Within RPBE, off-center N on the Al site in Ru2Al3 in I4/mmm (the 2a Al site) (remark: it's magnetic in only some functionals) is found to have a m_loc(N defect), sign relative to the total moment of the cell of 0.00 Bohr magnetons.
HfCl4 adsorbed on a full inhibitor layer of CF3COOH (bound by CF3COOH + OH* → C2O2F3* + H2O; 3.4 per nm²), less one molecule per cell, on a-SiO2 with an OH site density of 4.1 sites/nm² (1.45 nm² cell) was studied in rev-vdW-DF2//r2SCAN+rVV10 (remark: not checked against measurements; one patch of a glass that a learned potential made; the slab has a lower form), where its molecular E_ads, negative for exothermic adsorption equals -0.62 eV.
the gas-phase DEA reaction MoO2Br2 + e⁻ → MoO2Br + Br⁻ was studied in ωB97M-V//ωB97X-D3(BJ) (remark: not checked against measurements), where its thermochemical threshold at 0 K equals 0.16 eV.
the Σ21 (4-21)[11-2] symmetric tilt grain boundary in CsCl-type RuAl was studied in RPBE (remark: not checked against measurements), where its σGB (grain boundary energy) equals 1.518 J/m2.
Within r2SCAN with HSE06 band edges, the W interstitial (W_i) in 4H-silicon carbide (in the growth that favours it most, with chemical potentials relative to the elements of -0.15 eV for W) (remark: a lower state may be missing; the defect may not keep this charge in a larger cell; an unsure finite-size correction; not checked against measurements) is found to have an E_form at the VBM (q = +5) of 6.76 eV.
Within ωB97M-V/SMD//B3LYP-D4, the intermediate in the aqueous cleavage of the Si-Si bond of Si(OH)3-SiH3 (a cluster model of silicon) by HF2⁻ (4 further explicit waters, etchant at 1 mol/L, associative path; at this point: adduct) is found to have a Wiberg bond order between the central Si and the leaving Si of 0.87, an IAO partial charge of the central Si of 1.56 e, an IAO atomic charge on the departing Si atom of 0.25 e and a bond order (Wiberg) of the new Si–F linkage of 0.45.
Within HISS, the N vacancy (V_N) in wurtzite gallium(III) nitride in P63mc (net spin 0 μB at charge +1 and 1 μB at charge 0) (remark: such barriers missed their lab check, and real ones can be far lower) is found to have a classical hole capture barrier at charge 0 from the configuration coordinate diagram of 2.50 eV.
Within LAK + defect scattering theory, off-center B on the W site in tungsten (W) in Im-3m (remark: spin-orbit coupling would change it) is found to have a dρ_0/dc (c → 0) of 14.7 μΩ cm per at.%.
one Co atom on free-standing graphene with a six-atom hole (one ring) whose 6 rim atoms each carry one F was studied in rev-vdW-DF2 on r2SCAN+rVV10 geometries (remark: not checked against measurements; a trap on the path costs more to leave), where its activation energy for penetration of the sheet from the site where it lands equals 0.90 eV.
Within r2SCAN-D4//ωB97X-D3(BJ), the gas-phase DEA reaction SO2(OH) + e⁻ → SO(OH) + O⁻ (remark: not checked against measurements) is found to have a thermochemical threshold at 0 K of 2.53 eV.
Within BEEF-vdW on rescaled rev-vdW-DF2 geometries, the Si-terminated (112) slab of tetragonal WSi2 with Mg substituted at one Si site 0.5 Å below the surface (remark: the same calculation in rev-vdW-DF2 missed its lab check on pure metals) is found to have a substitution energy of Mg for Si relative to bulk Mg and bulk Si of -0.07 eV and a seg. energy (ref. like site at depth 4.4 Å, negative favors this site) of -1.60 eV.
the aqueous half-reaction [Ru(OH)(H2O)5]²⁺ + H⁺ + e⁻ ⇌ [Ru(H2O)6]²⁺ was studied in r2SCAN-D4/SMD//B3LYP-D4 with 12 explicit outer waters (remark: the method's mean absolute error on like measurements is 0.30 V; a structure keeps a stray imaginary mode), where its standard potential E° vs. SHE equals -0.36 V.
Within PBE0-D4//rev-vdW-DF2, solid Mg(thd)2(en) (molecular crystal, space group P-1, 4 formula units per primitive cell, an ordered model of a disordered crystal) (remark: the same calculation in rev-vdW-DF2 missed its lab check on differences between like compounds) is found to have a static energy of sublimation ΔE_sub, phonons and molecular vibrations excluded of 135.6 kJ mol⁻¹, a ΔH_subl at 298 K (est., static energy less 2RT) of 130.6 kJ mol⁻¹ and a dispersion component (D4) of the static energy of sublimation of 143.9 kJ mol⁻¹.
A surface O atom (bonded to 3 Al, and to Zr of the adsorbate; 0.1 Å below the adsorbate-free surface's top heavy atom; one of 3 alike) beside intact adsorbed Zr(NMe2)4 on clean (0001) face of Al2O3 in the alpha phase (coverage 0.73 per nm²) was studied in HSE06 ΔSCF on r2SCAN+rVV10 geometries (remark: its lab check passed, but had no case like this), where its BE(O 1s) relative to E_vac of the surface prior to adsorption (single-line experimental calibration) equals 535.64 eV and its oxygen 1s core-electron binding energy shift (ΔCEBE) from the same level in the substrate equals 0.40 eV.
Within HSE, an O vacancy near the interface of Al2O3 on Al0.25Ga0.75N(0001) (1.1 Å into the amorphous Al2O3 from interface 2, the N face, (000-1), of Al0.25Ga0.75N against Al2O3, at a site bonded to 3 Al) (remark: one site in one model; one charge is only metastable; the glass itself may hold the carrier; the defect moves or rebonds away from this site; this method missed its lab check) is found to have a vertical CTL from q = -1 to q = 0 with respect to the Al0.25Ga0.75N VBM of 3.26 eV, an E_relax after vertical transition (-1 → 0) of 0.73 eV and a mass-weighted structural difference between the equilibrium geometries in charge states 0 and -1 of 2.5 amu^½ Å.
the hcp Ru (10-12)[1-210] symmetrical tilt grain boundary containing Ta (1.46 solute atoms per nm²) was studied in r²SCAN (remark: this method missed its lab check), where its solute segregation energy from its most stable site in bulk Ru to the most favourable segregation site (negative for exothermic segregation) equals -0.51 eV.
4H-SiC (P63mc) at a substitutional Ga doping level of 7.6×10²⁰/cm³ (1.56% of Si lattice sites) (periodic array of neutral dopants, site beside 4 C (hexagonal), at the undoped r2SCAN lattice, site symmetry 3m, no spin-orbit coupling) was studied in HSE06 on r2SCAN geometries (remark: this method missed its lab check; another form is close in energy, and other methods may prefer it), where its calculated bandgap shift upon doping, measured between the host-like band edges equals -0.088 eV.
An O atom (bonded to 2 Ga and 1 Zn; 3.57 Å from the defect) at an O vacancy (charge +2; the missing O was bonded to 1 In and 2 Zn; nearest metals Zn at 1.9 Å, Zn at 2.3 Å, In at 2.4 Å, Zn at 3.3 Å and In at 3.3 Å) in a-InGaZnO4 model prepared by cooling at 270 K/ps was studied in r²SCAN (remark: not checked against measurements; a learned potential made the glass; without the cell's charged background, about 0.2 eV higher per unit of positive charge; with the core hole its sign may differ), where its O 1s binding energy shift in the initial-state approximation, relative to the O mean in the pristine film equals 0.40 eV and its change in the atom's initial-state O 1s binding energy on introducing the defect equals -0.01 eV.
gaseous Bi(OMe) (name: methoxobismuth) was studied in ωB97X-D3(BJ), where its internuclear separation R(Bi–O) equals 2.060 angstrom.
Within RPBE ΔSCF on r2SCAN+rVV10 geometries, a C atom (in CHO; bonded to H and O, and to Co of the surface) of reacted HCOOH (split into OH (on Si) and CHO (on Co and Si)) on clean CoSi2(111) surface with Si–Co–Si trilayer termination (coverage 0.91 per nm²) (remark: not checked against measurements; other products may be lower) is found to have a work-function-corrected C 1s binding-energy shift (φ of the adsorbate-free surface added) relative to C coordinated by H and 2 O in the free HCOOH molecule of -5.56 eV.
Within r2SCAN+rVV10, the reaction benzotriazole → C6H4N3* + H* (by C-H scission) on bare (110) face of molybdenum (1.12 nm² cell) is found to have a dTS(C–H) of the bond cleaved in the reaction of 1.59 angstrom and a lower bound on the imaginary frequency of the transition state of 1182 cm⁻¹.
A substitutional Fe impurity at the Zr site (Fe_Zr) in baddeleyite (zirconium dioxide) (charge +1, spin 5/2, about C1 symmetry, nucleus: O with 1 Fe at 1.96 Å and 3 Zr at 2.19 to 2.56 Å, 1.96 Å from the atom with the most spin) was studied in HSE, where its smallest-magnitude principal value of the ¹⁷O hyperfine tensor equals -0.72 MHz, its principal component of A(¹⁷O) with the second-largest magnitude equals -5.49 MHz, its ¹⁷O principal hyperfine coupling constant (largest in magnitude) equals -6.31 MHz and its core correction A1c to the ¹⁷O Fermi-contact hyperfine coupling equals 0.62 MHz.
Within transition-state theory on ωB97M(2)//PBE0-D3(BJ), the gas-phase reaction WF6 + H2O → WF5(OH) + HF (remark: not checked against measurements; the barrier from the reactants' complex may be much higher) is found to have a log10 of the rate per molecule in s⁻¹ at a co-reactant partial pressure of 100 Pa and 200 °C of -5.5, a log10 of the rate per molecule in s⁻¹ at a co-reactant partial pressure of 100 Pa and 300 °C of -4.0 and a log10 of the rate per molecule in s⁻¹ at a co-reactant partial pressure of 100 Pa and 400 °C of -3.0.
Within PBEsol on rescaled r2SCAN geometries, the substitutional-interstitial Ag-O pair (Ag on the Cu site) in copper (Cu) in Fm-3m (108-site supercell, 3.01 Å apart, sharing 3 host neighbours, O beside 6 Cu) (remark: not checked against measurements) is found to have an Eb (positive if bound) of 0.119 eV.